Computed values

Pt2In3 in P-3m1, no. 164 | GGA-PBE | density of states within about 0.2 eV of the Fermi energy 0.250 states/eV per atom
ordered InP0.5Sb0.5 in R3m, no. 160 | GGA-PBE | density of states within about 0.2 eV of the Fermi energy 0.060 states/eV per atom
CoAgAl2 in P4/mmm | r²SCAN | density of states within about 0.2 eV of the Fermi energy 0.230 states/eV per atom | average Fermi velocity 8.628 10⁵ m/s | degree of spin polarisation around EF 18.08 % | largest local spin magnetic moment μ_spin 0.776 μB
ordered LiFeP0.5As0.5 in P4mm, no. 99, -2.25% [001] uniaxial strain | GGA-PBEsol | density of states within about 0.2 eV of the Fermi energy 0.561 states/eV per atom